Simulation summary

compound	space group	system	method	result
ZrCoC	#189	neutral V_C center (9-fold site), 27-atom cell	r2SCAN+rVV10	density of states N(E) averaged over approximately EF ± 0.4 eV 0.408 states/eV per atom; DOS spin polarization near EF -8.89 %; net spin magnetization integrated over the cell 6.739 μB; maximum local spin moment 1.299 μB
RhNiSi2	P4mm	-	PBEsol	density of states N(E) averaged over approximately EF ± 0.4 eV 0.386 states/eV per atom
MnGa4	#166	Ta_Mn center, 1 in 6	HSE06	density of states N(E) averaged over approximately EF ± 0.4 eV 0.179 states/eV per atom; DOS spin polarization near EF 4.44 %; net spin magnetization integrated over the cell 1.133 μB; maximum local spin moment 2.686 μB
CaNbO3	#161	Na_Ca center, 1 in 6	r2SCAN+rVV10	density of states N(E) averaged over approximately EF ± 0.4 eV 0.286 states/eV per atom
titanium disilicide (TiSi2)	#15	Be_Si center (12-fold site), 1 in 20	HSE06	density of states N(E) averaged over approximately EF ± 0.4 eV 0.185 states/eV per atom
CsO3	P21/c	-	PBEsol	density of states N(E) averaged over approximately EF ± 0.4 eV 0.658 states/eV per atom
Sn2Mo2S7Te	#8	N_S center (site 4 of 5), 1 in 28	r²SCAN	density of states N(E) averaged over approximately EF ± 0.4 eV 0.362 states/eV per atom
Nb2MoVS8	#44	-	optPBE-vdW	density of states N(E) averaged over approximately EF ± 0.4 eV 0.636 states/eV per atom
TiPd3	I4/mmm	Au substituting for Pd (site 2 of 2), 1 in 24	HSE12	density of states N(E) averaged over approximately EF ± 0.4 eV 0.275 states/eV per atom
Ir3Rh	#123	Ni_Ir center (next to 12 Ir), 1 in 24	r²SCAN	density of states N(E) averaged over approximately EF ± 0.4 eV 1.029 states/eV per atom
TiCu2Al	Fm-3m	As substituting for Al, 1 in 8	HSE06	density of states N(E) averaged over approximately EF ± 0.4 eV 0.349 states/eV per atom
Ta3W2Mo	#65	-	N12	density of states N(E) averaged over approximately EF ± 0.4 eV 0.771 states/eV per atom